Simulation summary

Si3Ge:Bi (P-4m2, [Bi] = 1.9×10²⁰ cm⁻³, 1.56% of Ge sites), neutral dopants arranged periodically in an ordered alloy, fixed undoped r2SCAN cell, without spin-orbit interaction | TASK on r2SCAN geometries (remark: not checked against measurements) | dopant scattering potential for electrons (rms matrix element times cell volume, between states 0.40 Å⁻¹ apart and 0.20 eV from the band edge) 120 eV Å³
InAlP2:Te (space group P-4m2) with Te substituting 3.12% of P, [Te_P] = 6.8×10²⁰ cm⁻³, neutral dopants arranged periodically in an ordered alloy, fixed undoped r2SCAN cell, without spin-orbit interaction | r2SCAN meta-GGA (remark: not checked against measurements) | dopant scattering potential for electrons (rms matrix element times cell volume, between states 1.11 Å⁻¹ apart and 0.14 eV from the band edge) 91 eV Å³
tin-doped GaSb (F-43m) with a dopant concentration of 2.7×10²⁰ atoms/cm³ (1.56% of the gallium replaced), neutral dopant repeated periodically, cell clamped at the dopant-free r2SCAN+rVV10 lattice, SO coupling ignored | LAK on r2SCAN geometries (remark: not checked against measurements) | dopant scattering potential for electrons (rms matrix element times cell volume, between states 0.89 Å⁻¹ apart and 0.18 eV from the band edge) 58 eV Å³
rhombohedral (R3m) InGaZnO4 in which 4% of the Ga is replaced by Si ([Si] = 4.9×10²⁰ cm⁻³), Ga and Zn on separate crystal planes, periodically arranged neutral dopants, cell fixed to the undoped r2SCAN one, spin-orbit interaction omitted | TASK on r2SCAN geometries (remark: not checked against measurements) | dopant scattering potential for electrons (rms matrix element times cell volume, between states 0.50 Å⁻¹ apart and 0.80 eV from the band edge) 31 eV Å³
MgZnO2, Pmc2₁ phase, with 6.25% of Mg replaced by Ta (1.3 × 10^21 cm^-3), ordered alloy, periodic array of neutral dopants, at the undoped r2SCAN lattice, site symmetry 1, no spin-orbit coupling | TASK on r2SCAN geometries (remark: not checked against measurements; another form is close in energy, and other methods may prefer it) | dopant scattering potential for electrons (rms matrix element times cell volume, between states 0.74 Å⁻¹ apart and 1.26 eV from the band edge) 71 eV Å³
anatase TiO2 (I41/amd) doped with Ce on 1.56% of the Ti sites (4.6×10²⁰ cm⁻³), without spin-orbit coupling, periodic arrangement of neutral dopant atoms, undoped bulk r2SCAN cell dimensions | TASK on r2SCAN geometries (remark: not checked against measurements) | dopant scattering potential for electrons (rms matrix element times cell volume, between states 0.66 Å⁻¹ apart and 0.12 eV from the band edge) 69 eV Å³
aluminum-doped InAs (F-43m) with a dopant concentration of 5.6×10²⁰ atoms/cm³ (3.12% of the indium replaced), neutral dopant repeated periodically, cell clamped at the dopant-free r2SCAN+rVV10 lattice, SO coupling ignored | HSE06 on r2SCAN geometries (remark: not checked against measurements) | dopant scattering potential for electrons (rms matrix element times cell volume, between states 0.90 Å⁻¹ apart and 1.27 eV from the band edge) 39 eV Å³
α-Ga2O3 (R-3c) containing 2.6×10²¹ cm⁻³ substitutional In on Ga sites (6.25% site fraction), without spin-orbit coupling, periodic arrangement of neutral dopant atoms, undoped bulk r2SCAN cell dimensions | HSE06 on r2SCAN geometries (remark: not checked against measurements) | dopant scattering potential for electrons (rms matrix element times cell volume, between states 0.86 Å⁻¹ apart and 1.91 eV from the band edge) 23 eV Å³
R3m InGaZnO4 with 25% of the Ga atoms replaced by Sb (3.1×10²¹ cm⁻³), crystal with separate Ga and Zn layers, neutral dopants in a periodic supercell, undoped r2SCAN lattice parameters, Cs site symmetry, without SOC | r2SCAN meta-GGA (remark: not checked against measurements) | dopant scattering potential for electrons (rms matrix element times cell volume, between states 1.12 Å⁻¹ apart and 2.69 eV from the band edge) 69 eV Å³
R3m InGaZnO4 with 2.78% of the O atoms replaced by Br (1.4×10²¹ cm⁻³), Ga and Zn each in their own layers, supercell of neutral dopants, m dopant site with 1 Ga and 3 Zn nearest neighbors, lattice constants from undoped r2SCAN, SOC not included | TASK on r2SCAN geometries (remark: not checked against measurements) | dopant scattering potential for electrons (rms matrix element times cell volume, between states 0.73 Å⁻¹ apart and 1.51 eV from the band edge) 33 eV Å³
β-Ga2O3:Se (C2/m) with [Se] = 1.6×10²¹ cm⁻³ (4.17% of the Ga sites), neutral impurity under periodic boundary conditions, site surrounded by 4 O, site-symmetry group m (Cs), cell held at the undoped r2SCAN lattice, without spin-orbit coupling | TASK on r2SCAN geometries (remark: not checked against measurements; another form is close in energy, and other methods may prefer it) | dopant scattering potential for electrons (rms matrix element times cell volume, between states 0.67 Å⁻¹ apart and 1.21 eV from the band edge) 68 eV Å³
anatase TiO2 (I41/amd) doped with Zr on 1.56% of the Ti sites (4.6×10²⁰ cm⁻³), without spin-orbit coupling, periodic arrangement of neutral dopant atoms, undoped bulk r2SCAN cell dimensions | TASK on r2SCAN geometries (remark: not checked against measurements) | dopant scattering potential for electrons (rms matrix element times cell volume, between states 0.66 Å⁻¹ apart and 0.12 eV from the band edge) 35 eV Å³
cubic ZnS (F-43m) with I on 6.25% of the S sites (1.6×10²¹ cm⁻³), periodic array of neutral dopants, at the undoped r2SCAN lattice, no spin-orbit coupling | LAK on r2SCAN geometries (remark: not checked against measurements) | dopant scattering potential for electrons (rms matrix element times cell volume, between states 1.17 Å⁻¹ apart and 1.21 eV from the band edge) 41 eV Å³
β-Ga2O3 (C2/m) with V on 1.67% of the Ga sites (6.3×10²⁰ cm⁻³), periodic array of neutral dopants, site beside 6 O, at the undoped r2SCAN lattice, no spin-orbit coupling | r2SCAN meta-GGA (remark: not checked against measurements) | dopant scattering potential for electrons (rms matrix element times cell volume, between states 0.56 Å⁻¹ apart and 0.92 eV from the band edge) 38 eV Å³
arsenic-doped InP (F-43m) with a dopant concentration of 3.1×10²⁰ atoms/cm³ (1.56% of the phosphorus replaced), neutral dopant repeated periodically, cell clamped at the dopant-free r2SCAN+rVV10 lattice, SO coupling ignored | LAK on r2SCAN geometries (remark: not checked against measurements) | dopant scattering potential for electrons (rms matrix element times cell volume, between states 0.93 Å⁻¹ apart and 0.88 eV from the band edge) 11 eV Å³
ZnO:Ce (P6₃mc) with [Ce] = 8.8×10²⁰ cm⁻³ (2.08% of Zn sites), neutral dopant superlattice, lattice fixed at the undoped r2SCAN value, Cs site, without SOC | TASK on r2SCAN geometries (remark: not checked against measurements; another form is close in energy, and other methods may prefer it; the relaxation didn't fully converge) | dopant scattering potential for electrons (rms matrix element times cell volume, between states 0.60 Å⁻¹ apart and 1.05 eV from the band edge) 49 eV Å³
2H-MoTe2 (P63/mmc) with S on 2.08% of the Te sites (5.4×10²⁰ cm⁻³), bulk layered crystal, periodic array of neutral dopants, at the undoped r2SCAN+rVV10 lattice, no spin-orbit coupling | LAK on r2SCAN+rVV10 geometries (remark: not checked against measurements) | dopant scattering potential for electrons (rms matrix element times cell volume, between states 0.59 Å⁻¹ apart and 0.02 eV from the band edge) 2 eV Å³
InGaZnO4 (R3m) with Nb on 4% of the Ga sites (4.9×10²⁰ cm⁻³), crystal with Ga and Zn in separate layers, periodic array of neutral dopants, at the undoped r2SCAN lattice, site symmetry m, no spin-orbit coupling | TASK on r2SCAN geometries (remark: not checked against measurements) | dopant scattering potential for electrons (rms matrix element times cell volume, between states 0.50 Å⁻¹ apart and 0.80 eV from the band edge) 12 eV Å³
GaSb (F-43m) with In on 3.12% of the Ga sites (5.5×10²⁰ cm⁻³), periodic array of neutral dopants, at the undoped r2SCAN+rVV10 lattice, no spin-orbit coupling | r2SCAN meta-GGA (remark: not checked against measurements) | dopant scattering potential for electrons (rms matrix element times cell volume, between states 0.89 Å⁻¹ apart and 0.14 eV from the band edge) 51 eV Å³
Zn2SnO4 (P4122) with 12.5% Ce substitution for Sn (1.5×10²¹ cm⁻³), without spin-orbit coupling, periodic arrangement of neutral dopant atoms, undoped bulk r2SCAN cell dimensions | r2SCAN meta-GGA (remark: not checked against measurements) | dopant scattering potential for electrons (rms matrix element times cell volume, between states 0.81 Å⁻¹ apart and 1.69 eV from the band edge) 35 eV Å³
O-substituted 3C-SiC (F-43m) at a doping level of 1.5×10²¹ atoms/cm³ (3.12% of Si lattice positions), host at its undoped r2SCAN lattice constants, regularly spaced neutral dopants with local mm2 symmetry, without spin-orbit effects | HSE06 on r2SCAN geometries (remark: not checked against measurements) | dopant scattering potential for electrons (rms matrix element times cell volume, between states 1.44 Å⁻¹ apart and 0.00 eV from the band edge) 26 eV Å³
GaN (P63mc) with Ti on 2.78% of the Ga sites (1.2×10²¹ cm⁻³), periodic array of neutral dopants, at the undoped r2SCAN lattice, site symmetry m, no spin-orbit coupling | LAK on r2SCAN geometries (remark: not checked against measurements; another form is close in energy, and other methods may prefer it; dopant states pin the Fermi level, so the carrier count is an estimate) | dopant scattering potential for electrons (rms matrix element times cell volume, between states 0.61 Å⁻¹ apart and 1.21 eV from the band edge) 35 eV Å³
S-doped cubic BN (F-43m) with 6.25% of the N sites substituted (5.3×10²¹ cm⁻³), without spin-orbit coupling, periodic arrangement of neutral dopant atoms, undoped bulk r2SCAN cell dimensions | HSE06 on r2SCAN geometries (remark: not checked against measurements) | dopant scattering potential for electrons (rms matrix element times cell volume, between states 1.74 Å⁻¹ apart and 0.00 eV from the band edge) 20 eV Å³
Si-doped cubic SrTiO3 (Pm-3m) with 12.5% of the Ti sites substituted (2.1×10²¹ cm⁻³), without spin-orbit coupling, periodic arrangement of neutral dopant atoms, undoped bulk r2SCAN cell dimensions | r2SCAN meta-GGA (remark: not checked against measurements) | dopant scattering potential for electrons (rms matrix element times cell volume, between states 0.80 Å⁻¹ apart and 0.09 eV from the band edge) 48 eV Å³
tin-doped GaSb (F-43m) with a dopant concentration of 5.5×10²⁰ atoms/cm³ (3.12% of the gallium replaced), neutral dopant repeated periodically, cell clamped at the dopant-free r2SCAN+rVV10 lattice, SO coupling ignored | r2SCAN meta-GGA (remark: not checked against measurements) | dopant scattering potential for electrons (rms matrix element times cell volume, between states 0.89 Å⁻¹ apart and 0.14 eV from the band edge) 30 eV Å³
Al_Cd-doped wurtzite CdS (P63mc, 2.78% of Cd sites, 5.5×10²⁰ cm⁻³), neutral dopant repeated periodically, cell clamped at the dopant-free r2SCAN+rVV10 lattice, SO coupling ignored | r2SCAN meta-GGA (remark: not checked against measurements) | dopant scattering potential for electrons (rms matrix element times cell volume, between states 0.47 Å⁻¹ apart and 0.85 eV from the band edge) 49 eV Å³
InAlP2:Se (space group P-4m2) with Se substituting 3.12% of P, [Se_P] = 6.8×10²⁰ cm⁻³, neutral dopants arranged periodically in an ordered alloy, fixed undoped r2SCAN cell, without spin-orbit interaction | TASK on r2SCAN geometries (remark: not checked against measurements) | dopant scattering potential for electrons (rms matrix element times cell volume, between states 1.11 Å⁻¹ apart and 0.14 eV from the band edge) 90 eV Å³
wurtzite CdSe (P63mc) with Cl on 2.78% of the Se sites (4.9×10²⁰ cm⁻³), periodic array of neutral dopants, at the undoped r2SCAN+rVV10 lattice, no spin-orbit coupling | TASK on r2SCAN geometries (remark: not checked against measurements) | dopant scattering potential for electrons (rms matrix element times cell volume, between states 0.45 Å⁻¹ apart and 0.98 eV from the band edge) 59 eV Å³
α-Ga2O3 (R-3c) with Sb on 1.56% of the Ga sites (6.5×10²⁰ cm⁻³), periodic array of neutral dopants, at the undoped r2SCAN lattice, no spin-orbit coupling | TASK on r2SCAN geometries (remark: not checked against measurements) | dopant scattering potential for electrons (rms matrix element times cell volume, between states 0.59 Å⁻¹ apart and 1.04 eV from the band edge) 120 eV Å³
hexagonal 2H-MoTe2 (P63/mmc) with Te sites 2.08% occupied by O (5.4×10²⁰ dopants/cm³), bulk layered material, ordered neutral dopants, lattice constants fixed at pristine r2SCAN+rVV10 values, SOC neglected | LAK on r2SCAN+rVV10 geometries (remark: not checked against measurements) | dopant scattering potential for electrons (rms matrix element times cell volume, between states 0.59 Å⁻¹ apart and 0.02 eV from the band edge) 32 eV Å³
GaAlAs2:Si (P-4m2, [Si] = 6.8×10²⁰ cm⁻³, 6.25% of Ga sites), neutral dopants arranged periodically in an ordered alloy, fixed undoped r2SCAN cell, without spin-orbit interaction | LAK on r2SCAN geometries (remark: not checked against measurements) | dopant scattering potential for electrons (rms matrix element times cell volume, between states 1.11 Å⁻¹ apart and 0.00 eV from the band edge) 100 eV Å³
wurtzite CdS (P63mc) with Ga on 2.78% of the Cd sites (5.5×10²⁰ cm⁻³), periodic array of neutral dopants, at the undoped r2SCAN+rVV10 lattice, no spin-orbit coupling | HSE06 on r2SCAN geometries (remark: not checked against measurements) | dopant scattering potential for electrons (rms matrix element times cell volume, between states 0.47 Å⁻¹ apart and 0.85 eV from the band edge) 170 eV Å³